Crystal & Space group & Theory & Mass density [g/cm³] & Formation energy ΔE_cp relative to the most competing phases [meV per atom] & E_coh [eV atom⁻¹] \\
\hline
Ba5Ti4Ge(BO3)10 & C2/c & r²SCAN+rVV10 & 4.33 & 12 & 6.67 \\